* amorphous 2:2:1 indium-gallium-zinc oxide, O atom (of a hydroxyl; neighbours Ga at 1.86 Å (which has 4 O), Ga at 1.92 Å (6 O); H at 0.996 Å; 1.0 Å from the defect) at interstitial H (charge +1; as a hydroxyl; nearest metals Ga at 2.3 Å, Ga at 2.4 Å, Ga at 2.6 Å, Zn at 2.7 Å and In at 2.7 Å): HSE06 on r²SCAN geometries (remark: such values missed their lab check; a learned potential made the glass) quadrupole coupling C_Q of ¹⁷O 5.86 MHz, field-gradient asymmetry η 0.61
* the reaction 13 Al(CH3CH(CH2)CH3)3(g) + 3 TiBr4(g) → Ti3Al(s) + 12 Al(CH3CH(CH2)CH3)2Br(g) + 15/2 CH3CH(CH3)CH3(g) + 15/2 CH3C(CH2)CH3(g): RPBE//rev-vdW-DF2 (remark: this method missed its lab check, putting depositions too far uphill) electronic reaction energy -4.06 eV, reaction free energy with each gas at 1 bar (200 °C) -13.04 eV, reaction free energy with each gas at 1 bar (300 °C) -14.83 eV, reaction free energy with each gas at 1 bar (400 °C) -16.59 eV